Calculations on Li2ZrMoO6 in R3 with HSE06 yield a calculated band gap of 4.0 eV.

Calculations on WO3 in P2_1/c with r²SCAN+rVV10 yield a calculated band gap of 2.4 eV. As measured, WO3 (phase not stated) has a band gap of 2.7 eV (indirect, approximate).

Calculations on CaCoAlO4 in P2_1/m with r2SCAN yield a calculated band gap of 2.1 eV.

Calculations on Cs2CaMgCl6 in P4/mmm with HSE06 yield a calculated band gap of 6.2 eV.

With HSE06, we obtain for GaTeCl in P3m1 a calculated band gap of 2.7 eV.

Calculations on SrMg2N2 in P-3m1 with HSE06 yield a calculated band gap of 2.9 eV.

With HSE06, we obtain for alpha-HfNI a calculated band gap of 2.6 eV.

With r2SCAN, we obtain for titanite-type CaSi2O5 a calculated band gap of 5.8 eV.